Computed values

- bare β-Si$_{3}$N$_{4}$(10-10) after 2 N → 3 O substitution at 0.8 nm⁻², recoil ejection of SiO from the surface, collective outward surface-normal recoil of 14.74 eV on SiO with its co-shared ligands, 3 Si-N and 1 O-Si substrate bonds, Si 1.21 Å below the highest atom, 1.32 nm² cell, 0 K, one trajectory: r2SCAN molecular dynamics attractive force drawing SiO back to the surface after 6.9 fs 9.07 eV/Å, attractive force drawing SiO back to the surface after 15.03 fs 8.85 eV/Å, attractive force drawing SiO back to the surface after 25.76 fs 4.82 eV/Å, attractive force drawing SiO back to the surface after 41.68 fs 2.18 eV/Å, attractive force drawing SiO back to the surface after 62.26 fs 0.23 eV/Å, attractive force drawing SiO back to the surface after 84.2 fs -0.06 eV/Å